Calculated properties

With r²SCAN, we obtain for CaAg2Si2 in P4/nmm a formation energy from the elements of -0.2 eV/atom.
Calculations on BiRhS2 in P3m1 with r²SCAN+rVV10 yield an ε_2^inter(3 eV) of 15 and an ε_2^inter(5 eV) of 6.2.